First-principles data

compound & symmetry & method & remark & net magnetization [μB per atom] \\
\hline
VZrSi & P4/nmm & r²SCAN & the magnetic order is undecided & 0.0 \\